DFT results

RbNaZnS2 in C2/c | r2SCAN | volumetric mass density 3.112 g cm⁻³ | mean nearest-neighbour distance 2.626 angstrom | a-axis lattice constant 8.076 angstrom | unit-cell parameter b 11.72 angstrom | c lattice constant 6.422 angstrom | interaxial angle β in the conventional cell 123.4 degrees